Calculated properties

At the r²SCAN+U level, the (101) surface plane of Sr5Cu2O8 in I4/mmm, No. 139 (remark: may be polar) shows a surface energy of 1.2 J/m2.